Mg2ScSn in P4/mmm, tetragonal, neutral Sc_Sn, 32-atom supercell | HSE06 | density of states within about 0.4 eV of the Fermi level: 0.383 states/eV per atom
IrNi2CuAl4 in Pmm2, orthorhombic, neutral V_Ni (site 2 of 4), 32-atom supercell | PBEsol | density of states within about 0.4 eV of the Fermi level: 0.322 states/eV per atom
AgSbTe in C2/m | MS0 (remark: doubtful: this method may have relaxed the cell to another structure than the given one) | density of states within about 0.4 eV of the Fermi level: 0.295 states/eV per atom
SrAu2ZnSn in I-4m2, tetragonal, Co_Zn, site fraction 1/5 | vdW-DF2 | density of states within about 0.4 eV of the Fermi level: 0.526 states/eV per atom | spin polarisation near the Fermi level: -15.04 % | net spin moment of the cell: 1.058 μB | largest spin moment on one atom: 1.108 μB
Ba2MgCu2 in P4/mbm, tetragonal | PBEsol | density of states within about 0.4 eV of the Fermi level: 0.667 states/eV per atom
Zr2FeAl3 in R-3m, rhombohedral, neutral Zr_Fe, 24-atom supercell | PBEsol | density of states within about 0.4 eV of the Fermi level: 0.912 states/eV per atom | largest spin moment on one atom: 1.373 μB
TiPd2SiGe in I4mm, tetragonal | MS-PBEl | density of states within about 0.4 eV of the Fermi level: 0.655 states/eV per atom
Nb3CoBi in P21/m, monoclinic | r2SCAN+rVV10 | density of states within about 0.4 eV of the Fermi level: 0.693 states/eV per atom